B1 N1 (P-6m2, no. 187), freestanding sheet, 3 ML by DFT-PBE (remark: doubtful) → electron effective mass 0.51 electron masses